Calculated properties

transition-state theory on HSE06-D3(BJ)//r2SCAN+rVV10 gives H2 adsorbed on amorphous HfO2 with 6.7 OH per nm², carrying the product of O-H* + CoCp2 → O-Co(C5H5)* + CpH (1.19 nm² cell) (remark: not checked against measurements; one patch of a glass that a learned potential made; the precursor's own reaction is doubtful; the reference surface relaxed to a lower form) an Arrhenius activation energy of molecular desorption at 250 °C of 0.00 eV, a log10 of the molecular desorption rate constant in s⁻¹ at 150 °C of 12.5, a log10 of the molecular desorption rate constant in s⁻¹ at 250 °C of 12.5, a log10 of the molecular desorption rate constant in s⁻¹ at 350 °C of 12.5 and a log10 of the molecular desorption rate constant in s⁻¹ at 450 °C of 12.5.